Calculated properties

Formula & Space group & Method & Result \\
\hline
Lu2MgS4 & Fd-3m & DFT (r2SCAN) & max. phonon frequency 374 cm^-1; highest LO phonon frequency at Γ 369 cm^-1; average phonon frequency 202 cm^-1; Debye temperature from the first moment of the phonon density of states 388 K; largest frequency gap in the phonon band structure 34 cm^-1; zero-point vibrational energy 37.6 meV atom⁻¹ \\
ZnSeO4 & Cmcm, orthorhombic & DFT (r2SCAN) & max. phonon frequency 952 cm^-1; highest LO phonon frequency at Γ 952 cm^-1; average phonon frequency 389 cm^-1; Debye temperature from the first moment of the phonon density of states 745 K; largest frequency gap in the phonon band structure 235 cm^-1; zero-point vibrational energy 72.3 meV atom⁻¹ \\
manganese indium chromium selenide MnInCr4Se8 & F-43m, cubic & DFT (r2SCAN) & max. phonon frequency 270 cm^-1; average phonon frequency 164 cm^-1; Debye temperature from the first moment of the phonon density of states 315 K; largest frequency gap in the phonon band structure 8 cm^-1; zero-point vibrational energy 30.6 meV atom⁻¹; constant-volume specific heat capacity at 298 K 0.326 kJ/(kg K) \\
GaLiGeO4 & R-3, rhombohedral & DFT (r2SCAN) & max. phonon frequency 879 cm^-1; highest LO phonon frequency at Γ 879 cm^-1; average phonon frequency 416 cm^-1; Debye temperature from the first moment of the phonon density of states 797 K; largest frequency gap in the phonon band structure 118 cm^-1; zero-point vibrational energy 77.3 meV atom⁻¹ \\
potassium tin bromide KSn2Br5 & I4/mcm, tetragonal & r2SCAN+rVV10 & max. phonon frequency 188 cm^-1; highest LO phonon frequency at Γ 187 cm^-1; average phonon frequency 85 cm^-1; Debye temperature from the first moment of the phonon density of states 164 K; largest frequency gap in the phonon band structure 0 cm^-1; zero-point vibrational energy 15.9 meV atom⁻¹ \\
YAgO3 & Pbcm & DFT (r2SCAN) & max. phonon frequency 686 cm^-1; highest LO phonon frequency at Γ 686 cm^-1; average phonon frequency 324 cm^-1; Debye temperature from the first moment of the phonon density of states 621 K; largest frequency gap in the phonon band structure 35 cm^-1; zero-point vibrational energy 60.2 meV atom⁻¹ \\
VSr2O4Cl & Pbcm, orthorhombic & DFT (r2SCAN) & max. phonon frequency 921 cm^-1; highest LO phonon frequency at Γ 916 cm^-1; average phonon frequency 315 cm^-1; Debye temperature from the first moment of the phonon density of states 605 K; largest frequency gap in the phonon band structure 352 cm^-1; zero-point vibrational energy 58.6 meV atom⁻¹ \\
cesium gold chloride CsAuCl4 & C2/c, monoclinic & r2SCAN+rVV10 & max. phonon frequency 372 cm^-1; highest LO phonon frequency at Γ 362 cm^-1; average phonon frequency 146 cm^-1; Debye temperature from the first moment of the phonon density of states 280 K; largest frequency gap in the phonon band structure 123 cm^-1; zero-point vibrational energy 27.1 meV atom⁻¹ \\